First-principles data

With HSE06, we obtain for B(C)–Sc(Si) in 4H-SiC (4H polytype, charge -1, spin 1/2, on the hexagonal site of C and the quasi-cubic site of Si, about Cs symmetry, nucleus: Sc with 3 C at 2.11 to 2.15 Å and 1 B at 2.15 Å, part of the defect, 2.15 Å from the atom with the most spin) (remark: transition-metal guests' couplings missed their lab check; the orbital term is left out, and may be large) a principal ⁴⁵Sc hyperfine value (smallest in size) of 197 MHz, a principal ⁴⁵Sc hyperfine value (middle in size) of 199 MHz, a principal ⁴⁵Sc hyperfine value (largest in size) of 297 MHz and a core-polarization part of the isotropic ⁴⁵Sc hyperfine coupling of -27.1 MHz.
With HSE06, we obtain for N(O)–Sc(Zr) in monoclinic ZrO2 (charge +1, spin 1/2, on the O site with 3 Zr at a mean 2.09 Å, about C1 symmetry, nucleus: Sc with 6 O at 2.06 to 2.27 Å and 1 N at 2.13 Å, part of the defect, 2.13 Å from the atom with the most spin) (remark: transition-metal guests' couplings missed their lab check) a principal ⁴⁵Sc hyperfine value (smallest in size) of -4.15 MHz, a principal ⁴⁵Sc hyperfine value (middle in size) of -7.08 MHz, a principal ⁴⁵Sc hyperfine value (largest in size) of -8.97 MHz and a core-polarization part of the isotropic ⁴⁵Sc hyperfine coupling of 1.23 MHz.